compound	system	method	remark	isotropic hyperfine parameter a(⁶⁹Ga) [MHz]	b(⁶⁹Ga) (axial hf term, A∥ = a + 2b) [MHz]
wurtzite GaN	In_{Ga}-Fe_{Ga} complex, charge +1, spin 2, about Cs symmetry, nucleus: Ga with 4 N at 1.93 to 1.96 Å, 3.24 Å from the atom with the most spin, mean of 2 alike	r2SCAN on HSE06 geometries	the isotropic part lacks core polarization; in a test radical the isotropic part was over 25% off the all-electron value	12.5	2.03